Calculated properties

* SnSi4Ge2C3 (Imm2): GGA-PBE mean atomic volume 15.4 Å³/atom